Computed values

RhPS (Pca21), light: 405, lifetime: 1, gap: G0W0, bands: semilocal; AMSET (on r2SCAN's bands); electron mobility in the cell: 351.5 cm2/V·s; hole mobility in the cell: 315.3 cm2/V·s
tetragonal Ba₄As₂Te (I4̄2d), light: 638, lifetime: 1, gap: HSE06, bands: semilocal; AMSET (on r2SCAN's bands); electron mobility in the cell: 21.7 cm2/V·s; hole mobility in the cell: 22.8 cm2/V·s